Simulation summary

Within GGA-PBEsol, Al3BSb4 (Amm2) is found to have an energy of formation of 0.1 eV/atom.
Within BLYP, trigonal HfMo2SiC4 (No. 156) (remark: doubtful: it includes the strain energy of another functional's geometry) is found to have an energy of formation of -0.1 eV/atom.
Within rev-vdW-DF2, rhombohedral Mg5SSeTe3 (No. 160) (remark: doubtful: it includes the strain energy of another functional's geometry) is found to have an energy of formation of -1.1 eV/atom.
Ba4Li3AgAs4 (Imm2) was studied in DFT-LDA (remark: doubtful: it includes the strain energy of another functional's geometry), where its energy of formation equals -1.0 eV/atom.
Within RPA@r²SCAN, cubic MgHfIrZn (No. 216) is found to have an energy of formation of -0.5 eV/atom.
In2Al2N3As (Cm) was studied in PET-OMat-S (machine-learned potential), where its energy of formation equals -0.4 eV/atom.
Within r²SCAN, NaMgAs (R-3m) is found to have an energy of formation of -0.8 eV/atom.
Within SevenNet-l3i5 (machine-learned potential), D03 Mn3Ga (Fm-3m) (remark: not the ground state) is found to have an energy of formation of 0.0 eV/atom.
monoclinic Ag4Cd2Si2Se7S (No. 6) was studied in AM05 (remark: doubtful: it includes the strain energy of another functional's geometry), where its energy of formation equals -0.3 eV/atom.
In4AlSb5 (R3m) was studied in GGA-PBEsol, where its energy of formation equals -0.1 eV/atom.
Within DFT-LDA, rhombohedral Co4P4SeS3 (No. 146) (remark: doubtful: it includes the strain energy of another functional's geometry) is found to have an energy of formation of -0.7 eV/atom.
RhCu7 (Fm-3m) was studied in AM05, where its energy of formation equals 0.0 eV/atom.